compound	space group	functional	remark	result
BaAlGeF	P4/nmm, #129	r²SCAN	-	electrons per atom (filled shells, Ge 4p) 3.4; band centre from the Fermi level (filled shells, Ge 4p) -2.27 eV; electrons per atom (filled shells, F 2p) 5.7; band centre from the Fermi level (filled shells, F 2p) -6.05 eV
type-I clathrate silicon	-	r2SCAN + spin-orbit coupling	-	valence spin splitting 0.00 meV; valence spin splitting coefficient α 0.00 eV Å; conduction spin splitting 0.00 meV; conduction spin splitting coefficient α 0.00 eV Å
HgAs₂O₆	P3̄1m, #162	r2SCAN shifted to the HSE06 gap	-	onset of direct absorption at 1 per μm 3.72 eV; calculated onset above band gap 1.12 eV; onset of direct absorption at 10 per μm 4.58 eV; direct absorption at 589 nm 0.00 per μm; efficiency of an ideal solar cell 0.5 μm thick by direct absorption 0.5 %
ordered Mg₀.₅Zn₀.₅Ga₂	Pmmm, #47	r²SCAN	-	quadrupole coupling size (Zn) 6.60 MHz; highest NQR line (Zn) 1.82 MHz
ScZr	Pnma, #62	r²SCAN	-	bulk modulus 76 GPa
Hf₅Sn₂	Cmcm, #63	r²SCAN	-	formation energy -0.3 eV per atom
Nb₂IrSe₆	C2/m, #12	r2SCAN+rVV10	-	mean Bader basin volume (Ir) 17.0 Å³; mean Bader basin volume (Nb) 13.0 Å³; mean Bader basin volume (Se) 26.1 Å³
KPaOS₂	P4/mmm, #123	HSE	-	calculated band gap 2.3 eV
CaPaCl₆	R3̄, #148	r2SCAN+rVV10	-	sizes of spin moments (with spin-orbit coupling, Pa) 0.86 μB; net spin moment (with spin-orbit coupling) 0.93 μB per formula unit
La₂PdIn₈	P4/mmm, #123	r²SCAN	-	electrons per atom (filled shells, In 5s) 1.1; band centre from the Fermi level (filled shells, In 5s) -5.39 eV; electrons per atom (filled shells, In 5p) 1.8; band centre from the Fermi level (filled shells, In 5p) -2.82 eV
MgTiPtCu	F4̄3m, #216	r²SCAN	-	absorption of a small sphere in water (400 to 700 nm) 19 μm²/μm³; absorption of a small sphere in water (700 to 1350 nm) 5.0 μm²/μm³
BaCo2Sn2	C2/c	HSE	-	calculated band gap 0.0 eV
Ga₁₄AlSn	P4/mmm, #123	r²SCAN	-	formation energy 0.2 eV per atom
PbTaSbO₆	P3̄1c, #163	r2SCAN shifted to the HSE06 gap	-	refractive index at long wavelengths 2.07; electronic permittivity 4.27; refractive index at 589 nm 2.12; birefringence at long wavelengths 0.049; birefringence at 589 nm 0.048; Abbe number 25
Rb₃YF₇	Cm, #8	r2SCAN shifted to the HSE06 gap	-	onset of direct absorption at 1 per μm 3.15 eV; calculated onset above band gap 0.01 eV; onset of direct absorption at 10 per μm 3.44 eV; direct absorption at 589 nm 0.00 per μm; efficiency of an ideal solar cell 0.5 μm thick by direct absorption 2.8 %
In₅Sn	R32, #155	r²SCAN	-	permittivity at 633 nm (ε1) -43; permittivity at 633 nm (ε2) 14
BaRhIrZn	R3m, #160	r²SCAN	-	states at the Fermi level 0.75 per eV per atom
Sr₄AsCl₅	C2/m, #12	r2SCAN+rVV10 shifted to the HSE06 gap	-	refractive index at 589 nm (at 20° from a) 1.98; refractive index at 589 nm (at 13° from c) 2.00; refractive index at 589 nm (along b) 2.03
AgBr₄Cl	P1̄, #2	HSE	-	calculated band gap 2.3 eV
AgNiCo3O8	C2/m	r2SCAN+U	-	magnetic moment 0.0 μB per atom
C₁₁H₁₃NO₃S	P1̄, #2	r2SCAN + spin-orbit coupling	-	r2SCAN gap with the coupling 3.71 eV
W₃P	I4̄2m, #121	r²SCAN	metallic, and in good metals electrons carry most of the heat	bulk over shear modulus 2.68; longitudinal sound speed 5.27 km/s; transverse sound speed 2.63 km/s; mean sound speed 2.95 km/s; Debye temperature 360 K; minimum lattice thermal conductivity 0.98 W/(m K)
ZnNi₂SbO₆	R3, #146	HSE	-	calculated band gap 1.3 eV
Ca₃In₂N₄	C2/c, #15	r²SCAN	-	gap slope with pressure 36.4 meV/GPa; calculated gap slope with log volume -3.53 eV; calculated least direct gap slope with log volume -3.53 eV; hydrostatic bulk modulus 97.0 GPa